DFT results

Compound & System & Method & Remark & Transition level above valence band (+4/+3) [eV] & Transition level above valence band (+3/+2) [eV] & Transition level above valence band (+2/+1) [eV] & Transition level above valence band (+1/0) [eV] \\
\hline
an extra Ru atom in amorphous La2O3 & mean over cells' lowest sites & r2SCAN+rVV10 on r2SCAN geometries & not checked against measurements; a learned potential made the glass & 0.77 & 1.79 & 2.38 & 2.50 \\